Formula	Case	Theory	Result
layered hexagonal (held flat) AlN with Mg on 12.5% of the cation sites and Zr on 12.5% of the cation sites, with the dopants filling whole columns along c	stress-free, Al36Mg6Zr6N48 cell	r²SCAN+rVV10	mean Bader net atomic charge on aluminum 2.52 e; mean Bader net atomic charge on zirconium 2.32 e; mean Bader net atomic charge on magnesium 1.71 e; mean Bader net atomic charge on nitrogen -2.39 e
zinc blende AlN with Ga on 4.17% of the cation sites and Y on 4.17% of the cation sites	stress-free, one quasi-random Al44Ga2Y2N48 cell	r²SCAN+rVV10	mean Bader net atomic charge on aluminum 2.49 e; mean Bader net atomic charge on yttrium 1.95 e; mean Bader net atomic charge on gallium 1.62 e; mean Bader net atomic charge on nitrogen -2.43 e
rock salt AlN with Ca on 16.7% of the cation sites and Ge on 16.7% of the cation sites	stress-free, one quasi-random Al32Ca8Ge8N48 cell	r²SCAN+rVV10	mean Bader net atomic charge on aluminum 2.51 e; mean Bader net atomic charge on germanium 2.04 e; mean Bader net atomic charge on calcium 1.41 e; mean Bader net atomic charge on nitrogen -2.25 e
rock salt AlN with As on 8.33% of the anion sites	stress-free, Al48N44As4 cell	r²SCAN+rVV10	mean Bader net atomic charge on aluminum 2.51 e; mean Bader net atomic charge on nitrogen -2.53 e; mean Bader net atomic charge on arsenic -2.34 e
layered hexagonal Al0.75Sc0.25N with Hf donors on 6.25% of the cation sublattice and compensating metal-site vacancies on 2.08% of it, flat layers imposed	clamped to the wurtzite phase's (0001) plane at -1% biaxial strain, one quasi-random Al32Sc12Hf3N48 cell	r²SCAN+rVV10	mean Bader net atomic charge on aluminum 2.52 e; mean Bader net atomic charge on scandium 1.85 e; mean Bader net atomic charge on hafnium 2.33 e; mean Bader net atomic charge on nitrogen -2.29 e